Within r2SCAN+rVV10, a parallel bilayer of BN with its upper layer shifted 5/12 of the cell's long diagonal from Ab Ab stacking (at -4% biaxial strain, sites lettered from the bottom, anions in capitals, Ab Bc is at 1/3) (remark: not checked against measurements) is found to have an energy relative to Ab Bc stacking of 2.10 meV per unit cell, a d_int (distance between the layers' facing atomic planes) of 3.299 Å and an electrostatic potential offset between vacuum plateaus (top minus bottom) of 65.2 mV.